DFT results

low-density a-InGaZnO4 containing one V_O, ρ = 4.75 g cm⁻³ (168-atom sample no. 1) was studied in HSE06 + transition-state theory with r2SCAN prefactors (remark: a learned potential made the glass; not checked against measurements), where its lg(D / cm² s⁻¹) at 100 °C for q = +2 equals -22.7, its lg(D / cm² s⁻¹) at 200 °C for q = +2 equals -18.2, its lg(D / cm² s⁻¹) at 300 °C for q = +2 equals -15.3 and its lg(D / cm² s⁻¹) at 400 °C for q = +2 equals -13.2.